Relaxed structures from a DFT study of Mg in place of Al paired with a vacancy of N at the 180° domain wall on (11-20) in wurtzite AlN

They can include metastable forms and reference structures, such as a clean host or a free molecule. Learned potentials proposed many of the starting structures, and made any amorphous part.

The defect with the wall at one place (Al119MgN119, charge +2), relaxed in r2SCAN+rVV10:
239
Lattice="9.9454 0 0 0 10.7515 0 -0.0003 2.6871 23.3518" pbc="T T T"
N 2.802 2.967 0.816
Al 4.716 2.978 0.81
N 7.776 2.968 0.816
Al 9.689 2.978 0.808
N 0.317 4.738 0.815
Al 2.231 4.729 0.811
N 5.288 4.739 0.817
Al 7.202 4.729 0.81
N 2.803 8.344 0.816
N 7.776 8.344 0.816
Al 4.716 8.353 0.81
Al 9.689 8.352 0.808
N 0.317 10.113 0.811
Al 2.231 10.105 0.808
N 5.289 10.115 0.815
Al 7.202 10.104 0.808
N 2.814 0.276 2.345
Al 4.703 0.276 2.321
N 7.787 0.276 2.345
Al 9.675 0.275 2.312
N 0.327 2.057 2.346
Al 2.218 2.06 2.328
N 5.3 2.058 2.346
Al 7.188 2.061 2.326
Al 4.703 5.649 2.327
Al 9.675 5.648 2.322
N 2.814 5.651 2.345
N 7.787 5.651 2.346
N 0.328 7.431 2.343
Al 2.218 7.434 2.326
N 5.3 7.433 2.345
Al 7.188 7.434 2.324
N 2.808 2.96 3.896
Al 4.705 2.963 3.877
N 7.782 2.958 3.895
Al 9.677 2.966 3.87
Al 7.191 4.75 3.878
N 0.324 4.752 3.891
Al 2.222 4.752 3.88
N 5.296 4.751 3.894
N 2.811 8.336 3.894
Al 4.705 8.335 3.876
N 7.782 8.337 3.892
Al 9.678 8.332 3.868
N 0.329 10.12 3.877
Al 2.227 10.124 3.875
N 5.296 10.127 3.89
Al 7.19 10.124 3.871
N 0.32 2.062 5.446
Al 2.224 2.069 5.431
N 5.292 2.063 5.447
Al 7.187 2.07 5.426
Al 4.706 5.649 5.426
N 7.783 5.649 5.444
N 2.811 5.654 5.443
Al 9.679 5.659 5.412
N 0.324 7.449 5.441
Al 2.223 7.442 5.427
N 5.295 7.441 5.445
Al 7.188 7.433 5.417
N 2.8 11.023 5.45
Al 4.697 11.03 5.409
Al 9.682 11.03 5.367
N 7.791 11.025 5.45
Al 9.681 3.012 6.945
Al 7.167 10.102 6.946
N 2.798 2.963 7.001
Al 4.694 2.976 6.971
N 7.789 2.959 6.997
N 0.333 4.77 6.976
Al 2.232 4.763 6.981
N 5.293 4.757 6.994
Al 7.186 4.758 6.979
N 2.803 8.343 7.002
Al 4.696 8.33 6.973
N 7.78 8.336 6.99
Al 9.666 8.334 6.959
N 0.324 10.128 6.992
Al 2.237 10.13 6.994
N 5.295 10.124 6.976
Al 9.528 11.233 8.207
N 0.321 2.089 8.546
N 5.291 2.082 8.539
Al 4.696 5.635 8.543
Al 9.677 5.614 8.514
N 2.808 5.664 8.546
N 7.791 5.663 8.545
N 0.336 7.441 8.518
N 5.303 7.431 8.536
Al 7.175 7.428 8.51
Al 2.238 7.45 8.548
N 2.829 11.041 8.538
Al 4.733 11.074 8.461
Al 2.227 2.076 8.559
Al 7.158 2.117 8.553
N 7.749 11.021 8.562
N 2.796 2.976 10.08
Al 4.712 2.994 10.087
N 7.747 2.984 10.068
Al 9.66 3.022 10.092
Al 2.231 4.744 10.079
Al 7.188 4.748 10.082
N 0.31 4.78 10.066
N 5.277 4.758 10.081
Al 9.585 7.996 10.069
N 2.796 8.333 10.097
Al 4.744 8.253 10.088
N 7.771 8.365 10.083
N 5.12 10.124 10.093
Al 7.13 10.117 10.094
Al 2.941 10.16 10.154
Al 2.896 2.066 11.729
N 4.815 2.074 11.716
Al 7.867 2.066 11.728
N 9.749 2.172 11.704
N 2.324 5.648 11.721
Al 5.376 5.644 11.746
N 7.294 5.653 11.72
N 4.823 7.418 11.73
N 9.761 7.407 11.75
N 2.436 11.001 11.662
N 7.284 11.022 11.7
Al 0.42 5.626 11.758
Al 2.897 7.405 11.755
Al 7.815 7.415 11.799
Al 5.372 11.072 11.787
Mg 0.453 11.107 11.869
Al 0.406 2.972 13.268
N 2.302 2.953 13.251
Al 5.388 2.964 13.274
N 7.272 2.959 13.255
Al 2.902 4.739 13.271
N 4.79 4.744 13.259
Al 7.874 4.741 13.271
N 9.763 4.756 13.273
Al 0.416 8.323 13.31
N 2.307 8.323 13.258
Al 5.377 8.331 13.288
N 7.257 8.336 13.278
Al 2.906 10.106 13.276
N 4.796 10.117 13.267
Al 7.87 10.115 13.285
N 9.722 10.043 13.351
Al 2.891 2.054 14.819
N 4.787 2.058 14.803
Al 7.868 2.058 14.819
N 9.766 2.051 14.801
Al 0.413 5.634 14.84
N 2.308 5.634 14.808
Al 5.381 5.641 14.827
N 7.277 5.64 14.807
Al 2.894 7.423 14.833
N 4.787 7.43 14.814
Al 7.87 7.427 14.84
N 9.765 7.411 14.827
Al 0.395 11.002 14.844
N 2.3 11.013 14.796
Al 5.38 11.023 14.837
N 7.269 11.023 14.81
Al 0.408 2.946 16.369
N 2.305 2.95 16.356
Al 5.381 2.953 16.368
N 7.278 2.953 16.357
Al 2.896 4.739 16.371
N 4.792 4.742 16.36
Al 7.867 4.742 16.37
N 9.764 4.734 16.366
Al 0.405 8.326 16.38
N 2.303 8.329 16.36
Al 5.379 8.33 16.375
N 7.276 8.332 16.364
Al 2.89 10.119 16.369
N 4.787 10.119 16.362
Al 7.867 10.122 16.373
N 9.762 10.116 16.384
Al 0.41 5.637 17.92
N 2.307 5.641 17.909
Al 5.383 5.641 17.917
N 7.279 5.642 17.909
Al 2.895 7.431 17.919
N 4.792 7.431 17.912
Al 7.869 7.432 17.922
N 9.765 7.427 17.917
Al 0.41 11.017 17.928
N 2.307 11.018 17.909
Al 5.381 11.018 17.919
N 7.276 11.019 17.912
Al 2.897 12.808 17.915
N 4.793 12.808 17.908
Al 7.868 12.808 17.916
N 9.765 12.805 17.911
Al 0.414 2.954 19.46
N 2.311 2.954 19.459
Al 5.387 2.955 19.459
N 7.283 2.955 19.46
Al 2.9 4.744 19.461
N 4.797 4.745 19.461
Al 7.873 4.744 19.461
N 9.769 4.743 19.464
Al 0.413 8.329 19.464
N 2.31 8.33 19.461
Al 5.386 8.33 19.462
N 7.282 8.331 19.463
Al 2.9 10.12 19.461
N 4.796 10.12 19.462
Al 7.872 10.121 19.462
N 9.769 10.119 19.468
Al 0.421 5.645 21.012
N 2.311 5.648 21.008
Al 5.394 5.645 21.011
N 7.283 5.648 21.008
Al 2.908 7.431 21.012
N 4.797 7.429 21.01
Al 7.88 7.431 21.012
N 9.769 7.428 21.011
Al 0.421 11.021 21.014
N 2.311 11.024 21.009
Al 5.394 11.021 21.011
N 7.283 11.024 21.009
Al 2.908 12.807 21.009
N 4.797 12.805 21.008
Al 7.88 12.807 21.01
N 9.77 12.804 21.008
Al 0.413 2.976 22.523
N 2.327 2.966 22.536
Al 5.384 2.976 22.525
N 7.299 2.966 22.537
Al 2.899 4.728 22.527
N 4.813 4.737 22.538
Al 7.871 4.727 22.527
N 9.785 4.736 22.539
N 2.326 8.341 22.538
N 7.298 8.341 22.538
Al 0.412 8.351 22.527
Al 5.384 8.351 22.527
Al 2.898 10.103 22.527
N 4.813 10.113 22.538
Al 7.87 10.103 22.527
N 9.785 10.111 22.539

The defect with the wall at one place (Al119MgN119, charge +2), relaxed in r2SCAN+rVV10:
239
Lattice="9.9454 0 0 0 10.7515 0 -0.0003 2.6871 23.3518" pbc="T T T"
N 2.807 2.967 0.818
Al 4.721 2.979 0.812
N 7.78 2.967 0.819
Al 9.694 2.979 0.81
N 0.321 4.738 0.818
Al 2.235 4.729 0.813
N 5.293 4.74 0.819
Al 7.206 4.728 0.813
N 2.807 8.343 0.819
N 7.78 8.343 0.819
Al 4.721 8.354 0.812
Al 9.694 8.352 0.812
N 0.322 10.113 0.813
Al 2.236 10.104 0.81
N 5.293 10.115 0.816
Al 7.206 10.103 0.81
N 2.816 0.277 2.345
Al 4.705 0.276 2.322
N 7.789 0.276 2.347
Al 9.677 0.276 2.313
N 0.329 2.057 2.348
Al 2.22 2.06 2.328
N 5.301 2.058 2.349
Al 7.19 2.06 2.328
Al 4.705 5.649 2.329
Al 9.677 5.649 2.325
N 2.816 5.651 2.348
N 7.788 5.651 2.348
N 0.33 7.431 2.347
Al 2.219 7.434 2.328
N 5.302 7.433 2.348
Al 7.19 7.433 2.326
N 2.807 2.961 3.896
Al 4.704 2.963 3.879
N 7.781 2.958 3.898
Al 9.676 2.967 3.871
Al 7.19 4.749 3.88
N 0.323 4.753 3.894
Al 2.221 4.753 3.881
N 5.295 4.751 3.896
N 2.808 8.336 3.897
Al 4.703 8.335 3.878
N 7.78 8.337 3.895
Al 9.675 8.332 3.873
N 0.327 10.12 3.877
Al 2.224 10.123 3.873
N 5.294 10.127 3.891
Al 7.187 10.123 3.873
N 0.317 2.062 5.446
Al 2.22 2.069 5.428
N 5.289 2.063 5.448
Al 7.184 2.068 5.428
Al 4.702 5.65 5.426
N 7.779 5.648 5.446
N 2.807 5.654 5.444
Al 9.674 5.661 5.413
Al 2.216 7.441 5.427
N 5.288 7.442 5.446
Al 7.182 7.433 5.418
N 0.317 7.45 5.448
N 2.796 11.025 5.445
Al 4.692 11.03 5.408
Al 9.676 11.031 5.365
N 7.785 11.024 5.451
Al 9.677 3.013 6.945
Al 7.155 10.102 6.949
N 2.797 2.964 6.996
Al 4.693 2.974 6.973
N 7.786 2.959 7
N 0.33 4.772 6.978
Al 2.229 4.763 6.982
N 5.289 4.755 6.994
Al 7.182 4.757 6.982
N 2.789 8.343 7.004
Al 4.685 8.329 6.975
N 7.768 8.335 6.992
Al 9.654 8.335 6.971
N 0.313 10.13 6.988
Al 2.222 10.129 6.979
N 5.281 10.123 6.976
Al 9.509 11.236 8.198
N 0.315 2.091 8.542
Al 2.226 2.087 8.549
N 5.289 2.088 8.543
Al 4.693 5.632 8.541
Al 9.672 5.618 8.512
N 2.798 5.656 8.548
N 7.78 5.653 8.548
Al 2.222 7.441 8.541
N 5.282 7.431 8.533
Al 7.156 7.421 8.503
N 0.311 7.457 8.542
N 2.814 11.042 8.525
Al 4.738 11.074 8.466
Al 7.161 2.117 8.556
N 7.731 11.017 8.556
N 2.822 2.975 10.086
Al 4.704 2.978 10.115
N 7.776 2.972 10.1
Al 9.662 3.004 10.116
N 0.321 4.789 10.079
Al 2.216 4.759 10.108
N 5.297 4.762 10.102
Al 7.186 4.761 10.118
Al 9.514 7.95 10.117
Al 4.734 8.244 10.11
N 2.817 8.315 10.106
N 7.734 8.339 10.101
Al 2.881 10.135 10.107
N 5.136 10.122 10.094
Al 7.123 10.13 10.131
Al 7.213 2.047 11.647
Al 2.234 2.095 11.638
N 5.288 2.083 11.639
N 0.364 2.207 11.61
N 2.788 5.65 11.644
N 7.798 5.656 11.637
N 7.681 10.994 11.638
Al 4.705 5.647 11.652
Al 9.714 5.617 11.676
N 0.319 7.43 11.655
Al 2.242 7.418 11.664
N 5.279 7.417 11.653
Al 7.172 7.393 11.694
N 2.772 11.045 11.663
Al 4.778 11.083 11.732
Mg 9.746 11.129 11.786
Al 0.443 2.994 13.304
N 2.36 2.965 13.289
Al 5.398 2.988 13.304
N 7.313 2.962 13.271
Al 2.911 4.729 13.308
N 4.825 4.748 13.276
Al 7.882 4.725 13.306
N 9.799 4.749 13.3
Al 0.42 8.335 13.346
N 2.334 8.329 13.28
Al 5.377 8.348 13.316
N 7.286 8.321 13.289
Al 2.887 10.098 13.32
N 4.804 10.113 13.294
Al 7.88 10.079 13.305
N 9.763 10.041 13.39
Al 7.894 2.05 14.814
N 9.787 2.049 14.802
Al 2.924 2.055 14.826
N 4.814 2.054 14.808
Al 0.437 5.636 14.845
N 2.325 5.644 14.818
Al 5.404 5.645 14.825
N 7.292 5.641 14.813
Al 2.916 7.425 14.832
N 4.802 7.428 14.819
Al 7.89 7.423 14.832
N 9.778 7.404 14.835
N 2.32 11.023 14.822
Al 5.407 11.023 14.837
N 7.289 11.018 14.811
Al 0.426 11.006 14.852
Al 0.429 2.946 16.375
N 7.3 2.949 16.356
N 2.326 2.951 16.363
Al 5.404 2.953 16.374
Al 2.916 4.74 16.378
N 4.812 4.742 16.36
Al 7.887 4.738 16.376
N 9.783 4.734 16.37
Al 0.423 8.329 16.387
N 2.32 8.33 16.363
Al 5.4 8.33 16.38
N 7.296 8.328 16.363
Al 2.912 10.119 16.383
N 4.808 10.119 16.366
Al 7.887 10.119 16.377
N 9.781 10.118 16.393
Al 0.426 5.637 17.924
N 2.323 5.641 17.913
Al 5.399 5.64 17.92
N 7.295 5.641 17.912
Al 2.911 7.432 17.922
N 4.808 7.43 17.915
Al 7.885 7.431 17.922
N 9.781 7.426 17.921
Al 0.427 11.016 17.936
N 2.324 11.019 17.919
Al 5.399 11.017 17.924
N 7.293 11.018 17.915
Al 2.913 12.808 17.921
N 4.81 12.807 17.911
Al 7.886 12.806 17.918
N 9.782 12.805 17.915
Al 0.427 2.954 19.464
N 2.324 2.954 19.464
Al 5.401 2.954 19.463
N 7.297 2.954 19.462
Al 2.914 4.744 19.465
N 4.81 4.744 19.463
Al 7.886 4.743 19.464
N 9.783 4.743 19.467
Al 0.426 8.329 19.469
N 2.323 8.33 19.465
Al 5.4 8.33 19.465
N 7.296 8.329 19.465
Al 2.914 10.12 19.468
N 4.81 10.12 19.466
Al 7.886 10.12 19.466
N 9.782 10.118 19.474
Al 0.432 5.645 21.015
N 2.321 5.648 21.011
Al 5.404 5.645 21.014
N 7.293 5.647 21.011
Al 2.918 7.431 21.015
N 4.807 7.428 21.012
Al 7.89 7.431 21.015
N 9.779 7.427 21.015
Al 0.432 11.021 21.019
N 2.321 11.024 21.014
Al 5.405 11.021 21.015
N 7.293 11.023 21.012
Al 2.919 12.807 21.014
N 4.808 12.805 21.01
Al 7.891 12.806 21.013
N 9.78 12.804 21.011
Al 0.421 2.976 22.526
N 2.335 2.966 22.539
Al 5.392 2.976 22.527
N 7.307 2.965 22.539
Al 2.906 4.727 22.529
N 4.821 4.738 22.541
Al 7.878 4.726 22.529
N 9.793 4.737 22.542
N 2.334 8.341 22.541
N 7.306 8.34 22.541
Al 0.42 8.351 22.53
Al 5.392 8.352 22.53
Al 2.906 10.102 22.531
N 4.82 10.113 22.542
Al 7.878 10.102 22.53
N 9.793 10.112 22.544

The defect with the wall at one place (Al119MgN119, charge +2), relaxed in r2SCAN+rVV10:
239
Lattice="9.9454 0 0 0 10.7515 0 -0.0003 2.6871 23.3518" pbc="T T T"
N 2.808 2.966 0.818
Al 4.722 2.979 0.812
N 7.781 2.966 0.818
Al 9.695 2.978 0.81
N 0.322 4.739 0.817
Al 2.236 4.728 0.813
N 5.294 4.74 0.819
Al 7.207 4.727 0.813
N 2.808 8.342 0.819
N 7.781 8.342 0.818
Al 4.722 8.354 0.813
Al 9.695 8.352 0.811
N 0.322 10.113 0.812
Al 2.237 10.103 0.81
N 5.294 10.115 0.816
Al 7.207 10.103 0.81
N 2.816 0.275 2.346
Al 4.704 0.275 2.322
N 7.788 0.275 2.347
Al 9.676 0.275 2.313
N 0.329 2.056 2.348
Al 2.219 2.059 2.329
N 5.301 2.058 2.349
Al 7.189 2.059 2.328
N 2.815 5.65 2.348
Al 4.704 5.649 2.329
N 7.788 5.649 2.348
Al 9.677 5.648 2.325
N 0.329 7.431 2.347
Al 2.219 7.433 2.329
N 5.301 7.433 2.348
Al 7.189 7.432 2.326
N 2.805 2.959 3.898
Al 4.702 2.962 3.88
N 7.779 2.957 3.898
Al 9.674 2.965 3.873
Al 7.188 4.748 3.88
N 0.321 4.752 3.894
Al 2.219 4.751 3.882
N 5.293 4.75 3.897
N 2.806 8.335 3.897
Al 4.701 8.334 3.878
N 7.778 8.335 3.895
Al 9.674 8.331 3.873
N 0.325 10.119 3.878
Al 2.222 10.122 3.875
N 5.292 10.126 3.891
Al 7.186 10.123 3.872
N 0.313 2.061 5.448
Al 2.216 2.067 5.431
N 5.286 2.062 5.449
Al 7.181 2.067 5.429
Al 4.699 5.648 5.427
N 7.776 5.647 5.447
N 2.803 5.652 5.446
Al 9.671 5.659 5.415
N 0.314 7.449 5.449
Al 2.213 7.439 5.429
N 5.285 7.441 5.446
Al 7.179 7.432 5.418
N 2.792 11.022 5.449
Al 4.689 11.028 5.409
Al 9.673 11.029 5.367
N 7.782 11.023 5.45
Al 9.672 3.01 6.948
Al 7.151 10.102 6.947
N 2.792 2.961 7
Al 4.688 2.973 6.975
N 7.78 2.958 7.001
N 0.325 4.769 6.98
Al 2.224 4.76 6.983
N 5.284 4.753 6.995
Al 7.177 4.756 6.981
N 2.784 8.341 7.005
Al 4.68 8.327 6.975
N 7.764 8.334 6.992
Al 9.65 8.332 6.972
N 0.308 10.128 6.991
Al 2.217 10.127 6.985
N 5.277 10.122 6.976
Al 9.507 11.23 8.207
N 0.307 2.088 8.546
N 5.282 2.086 8.546
Al 4.687 5.63 8.542
Al 9.669 5.613 8.517
N 7.776 5.654 8.548
Al 2.217 7.442 8.546
N 5.278 7.428 8.533
Al 7.152 7.422 8.504
N 0.306 7.452 8.544
N 2.804 11.039 8.534
Al 4.726 11.072 8.465
Al 2.218 2.083 8.555
Al 7.156 2.117 8.559
N 2.79 5.654 8.55
N 7.726 11.016 8.555
N 2.804 2.966 10.095
Al 4.69 2.978 10.111
N 7.768 2.97 10.103
Al 9.663 2.992 10.123
N 0.308 4.787 10.09
Al 2.212 4.757 10.108
N 5.285 4.765 10.103
Al 7.179 4.762 10.11
Al 9.512 7.945 10.119
Al 4.728 8.236 10.108
N 2.808 8.309 10.11
N 7.728 8.339 10.101
Al 2.9 10.135 10.123
N 5.114 10.122 10.092
Al 7.099 10.13 10.114
N 0.366 2.192 11.642
N 7.618 11.007 11.633
Al 2.217 2.094 11.676
N 5.284 2.099 11.662
Al 7.167 2.081 11.67
N 2.8 5.648 11.659
Al 4.691 5.631 11.681
Al 9.678 5.6 11.704
N 7.792 5.652 11.657
N 0.319 7.428 11.672
Al 2.221 7.432 11.69
N 5.295 7.421 11.67
Al 7.161 7.415 11.726
N 2.826 11.046 11.695
Al 4.754 11.079 11.767
Mg 9.585 11.152 11.903
N 2.813 2.975 13.204
Al 4.717 2.998 13.218
N 7.788 2.959 13.187
Al 9.709 3.002 13.213
Al 2.239 4.733 13.215
Al 7.207 4.722 13.21
N 0.324 4.761 13.221
N 5.296 4.751 13.195
N 2.815 8.323 13.191
Al 4.712 8.341 13.219
N 7.77 8.329 13.206
Al 9.684 8.34 13.243
Al 2.237 10.085 13.23
N 5.272 10.103 13.229
Al 7.176 10.084 13.218
N 0.369 10.033 13.29
Al 7.888 2.032 14.842
N 9.806 2.039 14.817
N 4.835 2.056 14.826
N 7.309 5.641 14.83
N 2.343 5.652 14.837
N 4.828 7.425 14.835
N 9.784 7.409 14.848
N 2.366 11.032 14.841
N 7.312 11.021 14.825
Al 2.917 2.043 14.85
Al 0.43 5.664 14.871
Al 5.396 5.662 14.853
Al 2.912 7.411 14.855
Al 7.876 7.401 14.864
Al 0.45 11.024 14.877
Al 5.394 11.043 14.871
Al 0.439 2.95 16.365
N 2.329 2.958 16.362
Al 5.415 2.957 16.368
N 7.305 2.953 16.357
Al 2.926 4.741 16.372
N 4.815 4.739 16.363
Al 7.898 4.737 16.369
N 9.787 4.732 16.368
Al 0.436 8.332 16.372
N 2.326 8.336 16.361
Al 5.411 8.333 16.374
N 7.299 8.334 16.366
Al 2.93 10.12 16.377
N 4.818 10.116 16.375
Al 7.899 10.118 16.37
N 9.786 10.116 16.381
Al 0.433 5.639 17.924
N 2.33 5.642 17.911
Al 5.406 5.642 17.921
N 7.303 5.641 17.909
Al 2.918 7.433 17.922
N 4.815 7.432 17.912
Al 7.893 7.431 17.924
N 9.79 7.43 17.914
Al 0.435 11.017 17.931
N 2.331 11.019 17.916
Al 5.408 11.019 17.928
N 7.304 11.018 17.911
Al 2.921 12.809 17.921
N 4.818 12.809 17.909
Al 7.894 12.807 17.919
N 9.791 12.807 17.909
Al 0.433 2.954 19.461
N 2.33 2.955 19.462
Al 5.406 2.955 19.462
N 7.303 2.954 19.46
Al 2.919 4.745 19.463
N 4.816 4.745 19.463
Al 7.891 4.744 19.462
N 9.788 4.744 19.465
Al 0.432 8.329 19.465
N 2.329 8.331 19.463
Al 5.405 8.33 19.464
N 7.301 8.33 19.463
Al 2.919 10.121 19.466
N 4.816 10.12 19.467
Al 7.892 10.12 19.464
N 9.788 10.119 19.469
Al 0.436 5.645 21.014
N 2.325 5.647 21.01
Al 5.408 5.646 21.014
N 7.298 5.647 21.009
Al 2.922 7.431 21.014
N 4.811 7.429 21.011
Al 7.894 7.431 21.015
N 9.784 7.428 21.012
Al 0.436 11.021 21.017
N 2.325 11.024 21.012
Al 5.409 11.021 21.016
N 7.298 11.023 21.011
Al 2.923 12.807 21.013
N 4.812 12.805 21.009
Al 7.895 12.807 21.012
N 9.784 12.804 21.008
Al 0.423 2.976 22.525
N 2.337 2.965 22.539
Al 5.395 2.977 22.527
N 7.309 2.964 22.539
Al 2.909 4.727 22.529
N 4.823 4.738 22.541
Al 7.881 4.726 22.529
N 9.795 4.737 22.541
N 2.337 8.34 22.54
N 7.309 8.34 22.54
Al 0.422 8.351 22.529
Al 5.394 8.352 22.53
Al 2.908 10.102 22.531
N 4.823 10.114 22.542
Al 7.881 10.101 22.529
N 9.795 10.112 22.541

The defect with the wall at one place (Al119MgN119, charge +2), relaxed in r2SCAN+rVV10:
239
Lattice="9.9454 0 0 0 10.7515 0 -0.0003 2.6871 23.3518" pbc="T T T"
N 2.808 2.966 0.818
Al 4.722 2.979 0.812
N 7.781 2.966 0.818
Al 9.695 2.979 0.811
N 0.322 4.739 0.818
Al 2.236 4.728 0.813
N 5.294 4.74 0.819
Al 7.207 4.728 0.813
N 2.808 8.342 0.819
N 7.781 8.342 0.818
Al 4.722 8.353 0.813
Al 9.695 8.352 0.811
N 0.322 10.114 0.812
Al 2.237 10.103 0.81
N 5.294 10.115 0.816
Al 7.207 10.103 0.81
N 2.816 0.275 2.346
Al 4.704 0.275 2.322
N 7.788 0.275 2.347
Al 9.676 0.275 2.313
N 0.329 2.057 2.348
Al 2.219 2.059 2.329
N 5.301 2.058 2.349
Al 7.189 2.059 2.328
N 2.815 5.65 2.348
Al 4.704 5.649 2.329
N 7.788 5.65 2.349
Al 9.677 5.648 2.325
N 0.329 7.431 2.348
Al 2.219 7.433 2.329
N 5.301 7.433 2.349
Al 7.189 7.433 2.326
N 2.805 2.959 3.898
Al 4.702 2.962 3.88
N 7.779 2.957 3.898
Al 9.674 2.966 3.873
Al 7.188 4.748 3.881
N 0.321 4.752 3.895
Al 2.219 4.751 3.882
N 5.293 4.75 3.897
N 2.806 8.334 3.898
Al 4.701 8.334 3.878
N 7.778 8.335 3.895
Al 9.674 8.331 3.873
N 0.325 10.119 3.878
Al 2.222 10.122 3.874
N 5.292 10.126 3.892
Al 7.185 10.123 3.872
N 0.313 2.061 5.449
Al 2.216 2.067 5.431
N 5.286 2.062 5.449
Al 7.181 2.067 5.429
Al 4.699 5.649 5.427
N 7.776 5.647 5.447
N 2.803 5.652 5.446
Al 9.671 5.659 5.415
N 0.314 7.449 5.45
Al 2.213 7.439 5.429
N 5.285 7.441 5.447
Al 7.179 7.432 5.418
N 2.792 11.022 5.448
Al 4.689 11.028 5.409
Al 9.673 11.029 5.367
N 7.782 11.023 5.45
Al 9.672 3.011 6.948
Al 7.15 10.102 6.947
N 2.792 2.961 7
Al 4.688 2.973 6.975
N 7.78 2.958 7.002
N 0.325 4.769 6.98
Al 2.224 4.76 6.984
N 5.284 4.754 6.996
Al 7.177 4.756 6.982
N 2.784 8.341 7.006
Al 4.68 8.327 6.976
N 7.764 8.334 6.993
Al 9.65 8.332 6.973
N 0.308 10.128 6.99
Al 2.217 10.127 6.985
N 5.277 10.123 6.976
Al 9.506 11.232 8.203
N 0.307 2.089 8.546
N 5.282 2.086 8.546
Al 4.687 5.63 8.543
Al 9.668 5.613 8.517
N 7.776 5.654 8.548
Al 2.216 7.441 8.546
N 5.277 7.428 8.534
Al 7.152 7.422 8.504
N 0.305 7.452 8.544
N 2.803 11.039 8.534
Al 4.724 11.073 8.464
Al 2.218 2.083 8.554
Al 7.156 2.118 8.559
N 2.79 5.654 8.55
N 7.726 11.017 8.554
N 2.803 2.967 10.094
Al 4.691 2.978 10.114
N 7.768 2.972 10.103
Al 9.663 2.992 10.124
N 0.308 4.788 10.091
Al 2.212 4.759 10.11
N 5.285 4.765 10.104
Al 7.18 4.765 10.113
Al 9.512 7.943 10.12
Al 4.728 8.235 10.111
N 2.808 8.309 10.111
N 7.728 8.341 10.101
Al 2.897 10.135 10.123
N 5.113 10.12 10.091
Al 7.099 10.131 10.114
N 0.36 2.191 11.643
N 7.616 11.004 11.633
Al 2.218 2.096 11.67
N 5.28 2.102 11.663
Al 7.171 2.083 11.665
N 2.796 5.645 11.662
Al 4.693 5.628 11.68
Al 9.681 5.598 11.703
N 7.788 5.651 11.66
N 0.316 7.437 11.677
Al 2.224 7.435 11.688
N 5.289 7.427 11.675
Al 7.163 7.421 11.722
N 2.818 11.041 11.695
Al 4.763 11.074 11.759
Mg 9.603 11.127 11.863
N 2.823 2.967 13.222
Al 4.703 2.975 13.25
N 7.796 2.957 13.206
Al 9.691 2.978 13.239
Al 2.226 4.747 13.245
Al 7.193 4.741 13.241
N 0.337 4.759 13.24
N 5.306 4.752 13.217
N 2.819 8.322 13.215
N 7.783 8.328 13.223
N 5.29 10.108 13.247
Al 7.174 10.109 13.25
Al 4.697 8.326 13.254
Al 9.672 8.329 13.281
N 0.374 10.046 13.32
Al 2.222 10.107 13.265
N 0.324 2.045 14.743
N 5.307 2.05 14.743
N 7.793 11.022 14.743
Al 2.24 2.04 14.756
Al 7.222 2.035 14.753
N 7.78 5.644 14.752
N 2.816 5.652 14.752
Al 4.726 5.664 14.764
Al 9.693 5.657 14.779
N 0.321 7.405 14.768
Al 2.234 7.408 14.765
N 5.298 7.425 14.755
Al 7.208 7.406 14.772
N 2.821 11.034 14.76
Al 4.724 11.045 14.783
Al 9.716 11.022 14.79
Al 0.424 2.969 16.397
N 2.338 2.962 16.38
Al 5.403 2.972 16.395
N 7.316 2.956 16.378
Al 2.913 4.723 16.397
N 4.829 4.734 16.381
Al 7.88 4.719 16.402
N 9.794 4.728 16.39
Al 0.425 8.349 16.405
N 2.34 8.341 16.381
N 7.312 8.337 16.384
Al 5.397 8.35 16.403
Al 2.91 10.102 16.404
N 4.827 10.111 16.392
Al 7.881 10.1 16.402
N 9.792 10.108 16.409
Al 0.437 5.641 17.918
N 2.327 5.646 17.91
Al 5.409 5.643 17.916
N 7.298 5.645 17.913
Al 2.922 7.43 17.915
N 4.812 7.427 17.914
Al 7.897 7.429 17.918
N 9.786 7.424 17.917
Al 0.437 11.019 17.929
N 2.327 11.023 17.917
Al 5.41 11.021 17.922
N 7.298 11.022 17.915
Al 2.923 12.807 17.914
N 4.813 12.805 17.91
Al 7.897 12.805 17.916
N 9.786 12.802 17.914
Al 0.434 2.955 19.464
N 2.33 2.954 19.46
Al 5.406 2.956 19.462
N 7.303 2.954 19.46
Al 2.92 4.745 19.464
N 4.816 4.746 19.461
Al 7.892 4.744 19.465
N 9.789 4.745 19.463
Al 0.433 8.33 19.467
N 2.33 8.329 19.461
Al 5.406 8.331 19.465
N 7.302 8.329 19.462
Al 2.92 10.12 19.467
N 4.816 10.121 19.465
Al 7.892 10.119 19.466
N 9.788 10.12 19.47
Al 0.436 5.645 21.013
N 2.325 5.648 21.009
Al 5.408 5.645 21.012
N 7.298 5.647 21.01
Al 2.922 7.431 21.013
N 4.811 7.429 21.011
Al 7.894 7.431 21.014
N 9.784 7.428 21.012
Al 0.436 11.021 21.017
N 2.325 11.024 21.012
Al 5.408 11.021 21.015
N 7.298 11.023 21.011
Al 2.922 12.807 21.011
N 4.812 12.805 21.008
Al 7.894 12.807 21.012
N 9.784 12.804 21.009
Al 0.423 2.976 22.525
N 2.338 2.965 22.538
Al 5.394 2.977 22.527
N 7.309 2.965 22.539
Al 2.909 4.727 22.529
N 4.823 4.738 22.54
Al 7.881 4.726 22.529
N 9.796 4.737 22.541
N 2.337 8.34 22.54
N 7.309 8.34 22.54
Al 0.422 8.351 22.529
Al 5.394 8.352 22.529
Al 2.909 10.102 22.53
N 4.823 10.114 22.541
Al 7.881 10.101 22.529
N 9.795 10.112 22.542
